Calculated properties

monoclinic ZnCo(SeO3)2 (No. 5) by r²SCAN => theoretical lowest direct bandgap 2.03 eV
CoVMoO6 (P-421m) by r²SCAN => density ρ 5.38 g/cm^3, E_hull (compound itself excluded from the hull) 42 meV atom⁻¹, energy of cohesion 5.62 eV/atom
orthorhombic InOsO4 (No. 18) by r²SCAN => maximum on-site magnetic moment 1.14 μ_B, saturation magnetization 0.00 T, energy change from FM to the most stable non-FM ordering -203.4 meV per magnetic atom
NaSiB5 (P4mm) by r²SCAN+rVV10 => theoretical lowest direct bandgap 0.83 eV